Simulation summary

formula & symmetry & case & functional & remark & result \\
\hline
Mo2N & I41/amd & randomly placed O atoms on N sites, 6.2 per 100 lattice sites, or 19% of the N sites & r²SCAN on PBEsol geometries & the perfect host distorts too; even the perfect host changes shape in PBEsol, so it may not keep this structure & density of states at the Fermi level 0.62 states/(eV atom) \\
4H-SiC & P63mc & O on C's site next to a vacancy of C, 4H polytype, charge +1, spin 1/2, on the hexagonal site of C and the quasi-cubic site of C, about Cs symmetry, nucleus: O with 3 Si at 1.84 to 1.85 Å, part of the defect, 3.71 Å from the atom with the most spin & PBEsol on HSE06 geometries & - & isotropic ¹⁷O hyperfine coupling a 2.38 MHz; axial ¹⁷O hyperfine coupling b (A∥ = a + 2b) 0.12 MHz; quadrupole coupling eQVzz/h of ¹⁷O 5.98 MHz; net spin on the atom (in its Voronoi cell) -0.002 electrons \\
wurtzite AlN & P63mc & Ge dopant on an Al site, 0 charge state, S = 1/2, symmetry close to Cs & DD-PBE0 on HSE06 geometries & this charge is never the stable one & net spin on all the Al atoms 0.17 electrons; net spin on all the Ge atoms 0.27 electrons; net spin on all the N atoms 0.56 electrons \\
Br atom transfer from adsorbed MoBr4 to the Si-terminated Mo3Si(110) surface, leaving MoBr3* & - & - & harmonic transition-state theory on optB88-vdW//rev-vdW-DF2 & the same calculation in rev-vdW-DF2 missed its lab check on barriers; it probably has a faster way to split & log10 of the forward rate constant in s⁻¹ (200 °C) 10.4; log10 of the forward rate constant in s⁻¹ (300 °C) 10.8; log10 of the forward rate constant in s⁻¹ (400 °C) 11.1; log10 of the backward rate constant in s⁻¹ (300 °C, per site at unit coverages) 5.5; log10 of the reaction probability per collision from the gas (300 °C) 0.0 \\
bare W(110) & - & reaction HfCp(NMe2)3 → Hf(C5H5)(NMe2)2* + NMe2* (HfCp(NMe2)3 = (cyclopentadienyl)tris(dimethylamido)hafnium) at a full inhibitor layer of benzenethiol (bound by PhSH → C6H5* + S* + ½ H2; 2.0 per nm²), 1.48 nm² cell, gas at 10 Pa & transition-state theory on rev-vdW-DF2//r²SCAN+rVV10 & not checked against measurements; the inhibitors move aside, over an unknown barrier; the product can fall back, so it assumes a further step that takes 1 s; with estimated vibrations & log10 of the net rate per site in s⁻¹, ignoring competing reactions (150 °C) -28.4; log10 of the net rate per site in s⁻¹, ignoring competing reactions (250 °C) -26.8; log10 of the net rate per site in s⁻¹, ignoring competing reactions (350 °C) -25.7 \\
hydroxylated monoclinic HfO2(-111) with terminal and bridging OH densities of 2.3 and 2.3 nm⁻² respectively & - & band of the bend of OH bonded to Hf (one mode per cell) at the reacting site before the step O-H* + Hf(OMe)4 → O-Hf(OMe)3* + MeOH, slab model with a cell area of 1.3 nm² & r²SCAN+rVV10 & - & share of the named motion in the band 78 % \\
[Pt(H2O)4]²⁺ in aqueous solution & - & square-planar geometry, singlet state & ωB97M-V/SMD//B3LYP-D4 with no outer waters & - & intrinsic atomic orbital charge on Pt 0.98 e; mean intrinsic atomic orbital charge per water ligand 0.25 e; intrinsic atomic orbital charge on the most positive H 0.460 e \\
gaseous MoCp2(NH2) & - & name: amidobis(cyclopentadienyl)molybdenum & PBE0-D3(BJ)//ωB97X-D3(BJ) & not checked against measurements & vertical ionization energy 5.27 eV; adiabatic ionization energy 5.17 eV; adiabatic electron affinity 0.54 eV; anion vertical detachment energy 0.83 eV \\